Al<sub>2</sub>SbAs [I-42d, #122] by an independent-particle absorption spectrum (r2SCAN+rVV10, shifted to HSE06's gap) → photovoltaic efficiency limit for an absorber thickness of 30 nm 2.42 %, computed absorption onset offset E<sub>onset</sub> − E<sub>g</sub> 0.81 eV, birefringence at 589 nm 0.004, n at 589 nm 3.39
lithium barium telluride (Li<sub>2</sub>BaTe<sub>2</sub>) [I4/mmm, #139] by an independent-particle absorption spectrum (r2SCAN+rVV10, shifted to HSE06's gap) → photovoltaic efficiency limit for an absorber thickness of 30 nm 3.12 %, computed absorption onset offset E<sub>onset</sub> − E<sub>g</sub> 0.36 eV, birefringence at 589 nm 0.059, n at 589 nm 2.66
InAlSeS<sub>2</sub> [Cmc2<sub>1</sub>, #36] by an independent-particle absorption spectrum (r2SCAN+rVV10, shifted to HSE06's gap) → photovoltaic efficiency limit for an absorber thickness of 30 nm 2.0 %, computed absorption onset offset E<sub>onset</sub> − E<sub>g</sub> 0.24 eV, birefringence at 589 nm 0.068, n at 589 nm 2.62
DySb<sub>3</sub>S<sub>6</sub> [P2<sub>1</sub>/m, #11] by an independent-particle absorption spectrum (r2SCAN+rVV10, shifted to HSE06's gap) (remark: 4f levels left out) → photovoltaic efficiency limit for an absorber thickness of 30 nm 12.8 %, computed absorption onset offset E<sub>onset</sub> − E<sub>g</sub> 0.09 eV, birefringence at 589 nm 0.752, n at 589 nm 4.19
indium aluminum phosphide (In<sub>3</sub>AlP<sub>4</sub>) [I-42m, #121] by an independent-particle absorption spectrum (r2SCAN+rVV10, shifted to HSE06's gap) → photovoltaic efficiency limit for an absorber thickness of 30 nm 5.4 %, computed absorption onset offset E<sub>onset</sub> − E<sub>g</sub> 0.06 eV, birefringence at 589 nm 0.024, n at 589 nm 3.35
copper manganese indium selenide (CuMnInSe<sub>3</sub>) [P-4, #81] by an independent-particle absorption spectrum (r2SCAN+rVV10, shifted to HSE06's gap) → photovoltaic efficiency limit for an absorber thickness of 30 nm 10.55 %, computed absorption onset offset E<sub>onset</sub> − E<sub>g</sub> 0.07 eV, birefringence at 589 nm 0.136, n at 589 nm 3.04
InAlTe3 [Cc] by an independent-particle absorption spectrum (r2SCAN+rVV10, shifted to HSE06's gap) → photovoltaic efficiency limit for an absorber thickness of 30 nm 9.8 %, computed absorption onset offset E<sub>onset</sub> − E<sub>g</sub> 0.33 eV, birefringence at 589 nm 0.722, n at 589 nm 3.63
ZrPdSn [F-43m] by an independent-particle absorption spectrum (r2SCAN+rVV10, shifted to HSE06's gap) → photovoltaic efficiency limit for an absorber thickness of 30 nm 7.46 %, computed absorption onset offset E<sub>onset</sub> − E<sub>g</sub> 0.79 eV, birefringence at 589 nm 0.000, n at 589 nm 4.95
HgIn<sub>4</sub>P<sub>4</sub>S [R3m, #160] by an independent-particle absorption spectrum (r2SCAN+rVV10, shifted to HSE06's gap) → photovoltaic efficiency limit for an absorber thickness of 30 nm 8.5 %, computed absorption onset offset E<sub>onset</sub> − E<sub>g</sub> 0.08 eV, birefringence at 589 nm 0.110, n at 589 nm 3.28